| Crystal | Symmetry | Case | Functional | Remark | Result |
|---|---|---|---|---|---|
| β-Ga2O3 | C2/m | vanadium (V, which isn't a vacancy) on Ga's site, charge +1, spin 1/2, on the Ga site with 6 O at a mean 2.00 Å, about Cs symmetry, nucleus: Ga with 4 O at 1.83 to 1.88 Å, 3.47 Å from the atom with the most spin, mean of 2 alike | PBEsol on HSE06 geometries | - | nuclear quadrupole coupling constant (NQCC) of gallium-69 17.3 MHz; net unpaired spin inside the atomic Voronoi polyhedron 0.000 electrons |
| wurtzite gallium(III) nitride | P63mc, No. 186 | complex formed by an aluminum substitutional on gallium and a manganese substitutional on gallium, charge 0, spin 2, about Cs symmetry, nucleus: Ga with 4 N at 1.95 Å, 3.18 Å from the atom with the most spin, mean of 2 alike | hybrid DFT (HSE06) | the sign means little, as η is near 1 | nuclear quadrupole coupling constant (NQCC) of gallium-69 -1.97 MHz; quadrupole asymmetry parameter 0.91 |